1. single Cu adatom on a single pseudomorphic layer of Au on W(110): r2SCAN+rVV10 (remark: this method missed its lab check on metal adatoms; the added element's arrangement is assumed) adsorption energy from the free atom (negative if bound) -3.292 eV